Calculated properties

When K2AlF5 (P4/mmm) is calculated with r2SCAN, the magnitude of the Al quadrupole coupling constant is 9.23 MHz and the highest nuclear quadrupole resonance frequency of aluminum is 2.77 MHz.

When FeRh2Pt (#119) is calculated with r2SCAN (remark: metallic, and in good metals electrons carry most of the heat), the bulk/shear modulus ratio is 2.18, the longitudinal acoustic velocity is 5.32 km s⁻¹, the transverse elastic wave velocity v_t is 2.84 km s⁻¹, the average sound velocity is 3.17 km s⁻¹, the Debye characteristic temperature is 393 K and the glass limit of κ_lat is 1.1 W/mK.

When Ba4Pu3O10 (I4/mmm) is calculated with r2SCAN, the formation energy per atom is -3.24 eV/atom.

When Sr4PtCu3 (Pmm2) is calculated with r2SCAN, the R at λ = 450 nm is 43 %, the R at λ = 550 nm is 54 %, the R at λ = 633 nm is 55 % and the R at λ = 650 nm is 55 %.

We ran r2SCAN on YHfAg4 (#123) and found that its density of states at the Fermi level is 0.30 per eV per atom.

We ran r2SCAN on Pd3Zn2Al2 (R-3m) and found that its palladium 4d density of states at the Fermi energy per eV per palladium atom is 0.12, its zinc 3d density of states at the Fermi energy per eV per zinc atom is 0.008 and its aluminum 3p density of states at the Fermi energy per eV per aluminum atom is 0.33.

When Cs2PoF6 (#164) is calculated with r2SCAN, the mean Cs Bader volume is 34.5 Å³, the mean Po Bader volume is 15.0 Å³ and the mean F Bader volume is 17.0 Å³.

When Rb2SeOF4 (#63) is calculated with r2SCAN shifted to the HSE06 gap, the long-wavelength refractive index is 1.58, the ε_∞ is 2.49, the index of refraction n for 589 nm light is 1.59, the birefringence Δn at long wavelengths is 0.065, the birefringence value (Δn) at λ = 589 nm is 0.070 and the reciprocal dispersive power is 48.

We ran r2SCAN on Na2Al2SeS3 (#5) and found that its atomic volume is 23.4 A^3/atom.

We ran r2SCAN on ScFe5Ga7 (#44) and found that its minimum iron–gallium bond distance d_min is 2.48 Å, its shortest Fe–Fe distance is 2.49 Å and its minimum scandium–gallium bond distance d_min is 2.78 Å.

We ran r2SCAN on PtAuSn2 (Pmmn) and found that its width of the hyperbolic frequency range is 0.00 eV and its average interband contribution to Im(ε) in the 800–2500 nm range is 35.

We ran r2SCAN on Pb2CdTeO6 (#15) and found that its C44 is 41.4 GPa, its C55 is 31.6 GPa, its C66 is 40.5 GPa, its C15 is 2.1 GPa, its C25 is -0.4 GPa and its C35 is 2.6 GPa.

We ran r2SCAN on Ca4IrZn (C2/c) and found that its minimum calcium–iridium bond distance d_min is 2.92 Å and its minimum calcium–zinc bond distance d_min is 3.20 Å.

We ran r2SCAN on Ca2GdO3 (P-3m1) and found that its calcium 3d density of states at the Fermi energy per eV per calcium atom is 0.086, its gadolinium 5d density of states at the Fermi energy per eV per gadolinium atom is 0.63, its gadolinium 4f density of states at the Fermi energy per eV per gadolinium atom is 0.11 and its oxygen 2p density of states at the Fermi energy per eV per oxygen atom is 0.030.

We ran r2SCAN on Ca2Pt4ZnGa3 (#115) and found that its Ga 4p electron count per atom (filled states) is 2.5 and its centre of gravity of the occupied Ga 4p states with respect to the Fermi energy is -3.55 eV.

When Sc2TiRh3 (#65) is calculated with r2SCAN, the principal EFG component V_zz at the Sc site is -0.60 ×10²¹ V/m², the η of the EFG at Sc is 0.96, the magnitude of the Sc quadrupole coupling constant is 3.20 MHz, the highest nuclear quadrupole resonance frequency of scandium is 0.617 MHz, the principal EFG component V_zz at the Ti site is 0.88 ×10²¹ V/m² and the η of the EFG at Ti is 0.03.

When TlAgIn2Cl8 (#148) is calculated with r2SCAN+rVV10, the principal EFG component V_zz at the Tl site is -3.11 ×10²¹ V/m², the η of the EFG at Tl is 0.00, the principal EFG component V_zz at the Ag site is -0.59 ×10²¹ V/m², the η of the EFG at Ag is 0.00, the principal EFG component V_zz at the In site is 0.69 ×10²¹ V/m² and the η of the EFG at In is 0.00.

We ran r2SCAN + spin-orbit coupling on C24H12Br2F8N6O2 (#2) and found that its valence-band spin-splitting energy is 0.00 meV, its coefficient α of the SOC-induced valence-band spin splitting is 0.00 eV Å, its CB spin splitting is 0.00 meV and its CB spin-splitting coefficient α is 0.00 eV Å.

When WPt8 (I4/mmm) is calculated with r2SCAN, the formation energy per atom is -0.21 eV/atom.

When K2PuO3 (#12) is calculated with r2SCAN, the hole effective mass along b is 1.6 m₀ and the effective mass of holes at 8° to the a-axis is 11 m₀.

We ran r2SCAN on Mg3Ag3Ga8 (#71) and found that its average net Bader charge per Mg atom is 1.58 e, its average net Bader charge per Ag atom is -0.51 e and its average net Bader charge per Ga atom is -0.40 e.

When BiMgO(AsO4) (#2) is calculated with r2SCAN, the As 4p electron count per atom (filled states) is 1.2, the occupied As 4p band centre relative to the VBM is -4.77 eV, the O 2p electron count per atom (filled states) is 5.1 and the occupied O 2p band centre relative to the VBM is -2.40 eV.

When Mg4ZrAg5 (P4/mmm) is calculated with r2SCAN (remark: metallic, and in good metals electrons carry most of the heat), the bulk/shear modulus ratio is 2.52, the longitudinal acoustic velocity is 4.24 km s⁻¹, the transverse elastic wave velocity v_t is 2.16 km s⁻¹, the average sound velocity is 2.42 km s⁻¹, the Debye characteristic temperature is 273 K and the glass limit of κ_lat is 0.68 W/mK.

We ran r2SCAN on Ca3NiP2 (Pnma) and found that its minimum nickel–phosphorus bond distance d_min is 2.36 Å, its minimum calcium–nickel bond distance d_min is 2.81 Å and its minimum calcium–phosphorus bond distance d_min is 2.87 Å.